- Hf3W3C5 (Cm): PBEsol+SOC density of states within about 0.4 eV of the Fermi level 0.359 states/eV per atom
- MgSn5O6 (Pmm2): MACE-MPA-0+D3(BJ) (machine-learned potential) bulk modulus 51 GPa
- Ti5Ge3 (P63/mcm), neutral H in an interstitial position (H_{i}), Ti-rich limit, 32-atom supercell: PET-OMAD-S (machine-learned potential) defect formation energy -0.8 eV
- Ga5ScN6 (R3): r²SCAN lattice constant a 5.621 Å, lattice constant c 15.58 Å
- CdTe, (110) slab, ca. 14 Å thick, outermost tellurium exchanged for selenium: GGA-PBEsol electron affinity 4.4 eV
- hexagonal close-packed Ni: GGA-PBEsol density of states within about 0.2 eV of the Fermi level 2.039 states/eV per atom, mean Fermi velocity 2.131 10⁵ m/s, spin polarisation near the Fermi level -83.75 %, largest spin moment on one atom 0.708 μB [observed: Ni (fcc, Fm-3m): ordered moment 0.6 μB (for Ni, 0 K, neutron diffraction)]
- NbMoAs2 (P-3m1), Sn-for-As substitution (Sn_{As}) (site 2 of 2), sublattice concentration 1/16: r²SCAN substitution energy 1.6 eV
- HfSSe (P2/m): GLLB-SC mean electron mass 0.50 electron masses